Simulation summary

tetragonal HoCuAs2 [P4/nmm, No. 129] was studied in PBEsol+U, where its magnetization M equals 0.99 μB/atom.

Within DFT (PBEsol), a tetragonal VPd(100) slab [P4/nmm, No. 129] (t_film = 9.2 Å) is found to have a magnetization M of 0.24 μB/atom.

A nanosheet of monoclinic VSnS2Se2 [Pm, No. 6] (1L) was studied in rev-vdW-DF2, where its magnetization M equals 0.12 μB/atom.

Within r2SCAN+rVV10, a tetragonal Zr4VCN4(110) slab [I4mm, No. 107] (t_film = 9.0 Å) is found to have a magnetization M of 0.21 μB/atom.